First-principles data

## GeTl2Se2O8 [R-3m, No. 166]
r²SCAN results
E_form: -0.8 eV atom⁻¹

## AlGaSc2N4 [P4/mmm, No. 123]
PET-OMat-S+D3(BJ) (machine-learned potential) results
E_form: -1.3 eV atom⁻¹

## KCsTe [F-43m, No. 216]
MACE-MPA-0+D3(BJ) (machine-learned potential) results
E_form: -1.0 eV atom⁻¹

## MoCu [Pmmn]
rSCAN results
remark: doubtful: it includes the strain energy of another functional's geometry
E_form: 0.2 eV atom⁻¹

## RuV2 [P-3m1, No. 164]
LDA results
E_form: -0.3 eV atom⁻¹

## AuCd5Pd2 [Cmmm, No. 65]
GGA-PBEsol results
E_form: -0.3 eV atom⁻¹

## SnCdGeO5 [C2/c, No. 15]
LDA results
remark: doubtful: it includes the strain energy of another functional's geometry
E_form: -1.8 eV atom⁻¹

## Hf2N2Se [P63/mmc, No. 194]
r²SCAN results
E_form: -1.9 eV atom⁻¹